First-principles data

We ran r²SCAN+rVV10 on the reaction O-H* + O-Mg(C5H5)* → (O)2Mg* + CpH (later ligand exchange; following O-H* + MgCp2 → O-Mg(C5H5)* + CpH; the grafted Mg is bonded to one O and one OH of the surface) on α-cristobalite SiO2(101) surface with 4.9 single silanol groups/nm² (1.63 nm² cell) and found that its top of the slab's occupied states referenced to vacuum before the step is -5.92 eV and its position of the initial slab's lowest empty electronic state relative to E_vac is -1.74 eV.